Simulation summary

| crystal | system | theory | remark | result |
|---|---|---|---|---|
| low-density a-InGaZnO4 model with ρ = 5.53 g·cm⁻³ | O atom (bonded to 1 In, 1 Ga and 2 Zn at 1.84 to 2.28 Å), pristine, quenched model 8 | HSE06 on r2SCAN geometries | such values missed their lab check; a learned potential made the glass | ¹⁷O C_Q -2.80 MHz |
| non-crystalline In–Ga–Zn oxide with [In]:[Ga]:[Zn] = 2:1:2 | O atom (bonded to 3 In and 1 Zn; 3.44 Å from the defect) at interstitial H (charge +1; as a hydroxyl; nearest metals In at 2.5 Å, In at 2.7 Å, In at 2.8 Å, Zn at 2.8 Å and In at 2.9 Å) | LAK on r2SCAN geometries | such values missed their lab check; a learned potential made the glass; includes a lasting rearrangement of the glass | ¹⁷O C_Q 1.45 MHz |
| amorphous Ga-Zn oxide (Ga:Zn = 2:1) | O atom (bonded to 3 Ga; 2.22 Å from the defect) at an O vacancy holding one H (charge -1; as H on metal; the missing O was bonded to 3 Ga; nearest metals Ga at 1.4 Å, Ga at 1.6 Å, Ga at 2.2 Å, Ga at 3.4 Å and Zn at 3.4 Å) | r2SCAN | such values missed their lab check; a learned potential made the glass; metals trap two of the electrons, and in HSE06 such forms are almost never as stable as charge +1 | ¹⁷O C_Q 6.18 MHz; EFG tensor asymmetry 0.49 |
| In-Ga-O in the amorphous phase (In:Ga at. ratio 3:1) | O atom (bonded to 2 In and 1 Ga; 2.53 Å from the defect) at an O vacancy holding two H (charge 0; as two H on metals; the missing O was bonded to 1 In and 2 Ga; nearest metals Ga at 1.9 Å, Ga at 2.0 Å, In at 2.3 Å, In at 3.2 Å and Ga at 3.2 Å) | LAK on r2SCAN geometries | such values missed their lab check; a learned potential made the glass | ¹⁷O C_Q 4.82 MHz |
| non-crystalline In–Ga–Zn oxide with [In]:[Ga]:[Zn] = 1:3:6 | O atom (bonded to 1 In and 3 Zn at 2.01 to 2.23 Å), pristine, quenched model 2 | HSE06 on r2SCAN geometries | such values missed their lab check; a learned potential made the glass | ¹⁷O C_Q -2.70 MHz |
| non-crystalline In–Ga–Zn oxide with [In]:[Ga]:[Zn] = 1:1:4 | O atom (bonded to 1 In, 1 Ga and 3 Zn; to 1 In, 1 Ga and 2 Zn without the defect; 3.31 Å from the defect) at interstitial H (charge +1; as a hydroxyl; nearest metals Zn at 2.3 Å, Zn at 2.4 Å, Zn at 2.4 Å, In at 2.5 Å and Zn at 2.6 Å) | LAK on r2SCAN geometries | such values missed their lab check; a learned potential made the glass; includes a lasting rearrangement of the glass | ¹⁷O C_Q -2.00 MHz |
| non-crystalline In–Ga–Zn oxide with [In]:[Ga]:[Zn] = 2:2:1 | O atom (bonded to 1 In and 2 Zn at 1.94 to 2.04 Å), pristine, quenched model 8 | r2SCAN | such values missed their lab check; a learned potential made the glass | ¹⁷O C_Q 4.72 MHz; EFG tensor asymmetry 0.58 |
| non-crystalline In–Ga–Zn oxide with [In]:[Ga]:[Zn] = 3:1:1 | O atom (bonded to 4 In at 2.17 to 2.40 Å), pristine, quenched model 3 | r2SCAN | such values missed their lab check; a learned potential made the glass | ¹⁷O C_Q 2.95 MHz; EFG tensor asymmetry 0.53 |
| non-crystalline In–Ga–Zn oxide with [In]:[Ga]:[Zn] = 4:2:3 | O atom (bonded to 1 In, 1 Ga and 2 Zn; 3.92 Å from the defect) at an O vacancy (charge +2; the missing O was bonded to 1 Ga and 2 Zn; nearest metals Zn at 2.0 Å, Ga at 2.1 Å, Zn at 2.3 Å, In at 3.5 Å and Ga at 3.6 Å) | r2SCAN | such values missed their lab check; a learned potential made the glass | ¹⁷O C_Q -2.63 MHz; EFG tensor asymmetry 0.28 |
| non-crystalline In–Ga–Zn oxide with [In]:[Ga]:[Zn] = 5:1:6 | O atom (bonded to 3 Zn at 1.89 to 1.91 Å), pristine, quenched model 3 | HSE06 on r2SCAN geometries | such values missed their lab check; a learned potential made the glass | ¹⁷O C_Q 3.43 MHz |
| non-crystalline In–Ga–Zn oxide with [In]:[Ga]:[Zn] = 2:1:1 | O atom (neighbours Ga at 1.88 Å (which has 4 O), In at 2.12 Å (5 O), In at 2.27 Å (6 O), In at 2.51 Å (5 O); 2.84 Å from the defect) at an O vacancy holding one H (charge +1; as H on metal; the missing O was bonded to 3 In and 1 Ga; nearest metals In at 2.0 Å, Ga at 2.0 Å, In at 2.7 Å, In at 3.3 Å and Ga at 3.6 Å) | r2SCAN | such values missed their lab check; a learned potential made the glass | ¹⁷O C_Q -1.61 MHz; EFG tensor asymmetry 0.77 |
| amorphous In-Zn oxide (In:Zn = 1:3) | O atom (bonded to 4 Zn at 1.93 to 2.39 Å), defect-free, quenched sample 2 | HSE06 on r2SCAN geometries | such values missed their lab check; a learned potential made the glass | ¹⁷O C_Q -1.34 MHz |
| In-Ga-O in the amorphous phase (In:Ga at. ratio 1:1) | O atom (bonded to 2 In and 1 Ga; 2.71 Å from the defect) at interstitial H (charge -1; as H on metal; nearest metals Ga at 1.6 Å, Ga at 2.5 Å, Ga at 2.5 Å, In at 2.9 Å and Ga at 3.2 Å) | HSE06 on r2SCAN geometries | such values missed their lab check; a learned potential made the glass; usually not the lowest form at this charge | ¹⁷O C_Q 5.90 MHz |
| amorphous In-Ga-Zn oxide (In:Ga:Zn = 10:1:1) | O atom (bonded to 4 In; 3.44 Å from the defect) at interstitial H (charge -1; as a hydroxyl; nearest metals Zn at 2.5 Å, In at 2.6 Å, In at 2.7 Å, In at 3.4 Å and In at 3.6 Å) | r2SCAN | such values missed their lab check; a learned potential made the glass; it may ionize in a larger cell; metals trap two of the electrons, and in HSE06 such forms are almost never as stable as charge +1; includes a lasting rearrangement of the glass | ¹⁷O C_Q -1.29 MHz; EFG tensor asymmetry 0.60 |
| In-Zn-O in the amorphous phase (In:Zn at. ratio 1:1) | O atom (bonded to 3 In and 1 Zn at 1.90 to 2.32 Å), pristine, quenched model 4 | r2SCAN with semicore states | such values missed their lab check; a learned potential made the glass | ¹⁷O C_Q -2.68 MHz |